We ran HSE06 on r2SCAN+rVV10 geometries on B/Lu co-substituted wurtzite AlN with cation-site fractions of 16.7% B and 16.7% Lu (σ = 0, Al$_{32}$B$_{8}$Lu$_{8}$N$_{48}$ SQS (one configuration), lowest path found for P reversal of 48 f.u., no constraint on the path) and found that its calculated energy gap (at the transition state) is 3.83 eV.

When non-crystalline Ru$_{72}$W$_{18}$C$_{10}$ (liquid-quenched, without atomic vibrations) is calculated with r2SCAN + Kubo-Greenwood on PBEsol geometries (remark: this method missed its lab check on glasses; one sample is partly crystalline; a learned potential made the glass), the resistivity at 0 K is 111 μΩ cm.

When Al$_{2}$Au (space group #225) (fluorite phase, (001)[110] shear deformation with the remaining strain components free to relax) is calculated with r²SCAN (remark: past the first instability in r2SCAN), the Cauchy shear stress at 14% shear strain is 7.92 GPa, the Cauchy shear stress at 17.5% shear strain is 9.78 GPa, the Cauchy shear stress at 21% shear strain is 11.6 GPa, the Cauchy shear stress at 22.8% shear strain is 12.3 GPa, the Cauchy shear stress at 24.5% shear strain is 12.4 GPa and the Cauchy shear stress at 26.2% shear strain is 12.1 GPa.

When an O atom (bonded to 1 In and 2 Ga; 2.90 Å from the defect) at an O vacancy (charge +2; the missing O was bonded to 3 Ga; nearest metals Ga at 1.6 Å, Ga at 2.3 Å, Ga at 3.0 Å, Ga at 3.2 Å and Ga at 3.3 Å) in amorphous oxide with a metal composition of In:Ga:Zn = 1:4:1 is calculated with r²SCAN (remark: such values missed their lab check; a learned potential made the glass; includes a lasting rearrangement of the glass), the oxygen-17 quadrupolar coupling C_Q is 4.70 MHz and the η$_{Q}$ is 0.34.